Calculated properties

At the DD-PBE0 on HSE06 geometries level, the S_O–Ba_Hf complex in m-HfO2 (charge -1, spin 1/2, on the O site with 3 Hf at a mean 2.08 Å, about C1 symmetry, nucleus: Hf with 6 O at 2.00 to 2.22 Å and 1 S at 2.51 Å, 2.51 Å from the atom with the most spin) (remark: this charge is never the stable one; the isotropic part lacks core polarization) shows an isotropic ¹⁷⁷Hf hyperfine coupling a of -8.84 MHz and an axial ¹⁷⁷Hf hyperfine coupling b (A∥ = a + 2b) of 0.81 MHz.